Q: What does MS-B86bl give for LaGa4 (I4/mmm)?
A: The near-Fermi-level density of states (DOS, window half-width ≈ 0.2 eV) is 0.361 states/eV per atom.

Task: estimate the GGA-PBEsol result for WC-type HfS (under biaxial strain of +2.4% in the (11-20) plane).
Answer: near-Fermi-level density of states (DOS, window half-width ≈ 0.2 eV) 0.052 states/eV per atom, E_strain 17.67 meV per atom and mean in-plane normal stress in the tension-positive convention 7.095 GPa

Q: What does LAK give for MgYAl (P63/mmc)?
A: The near-Fermi-level density of states (DOS, window half-width ≈ 0.2 eV) is 0.612 states/eV per atom.

Task: estimate the HSE06 hybrid DFT result for VHf2NbC4 (Cmmm) (on the lattice of VTa2NbC4).
Answer: near-Fermi-level density of states (DOS, window half-width ≈ 0.2 eV) 0.289 states/eV per atom